## tin lead sulfide Sn3PbS4 (space group Pm-3m)
DFT-PBEsol results
remark: doubtful: the cell and its end members may not have kept one structure
ΔE_mix vs. Fm-3m PbS and Fm-3m SnS: 6.366 meV atom⁻¹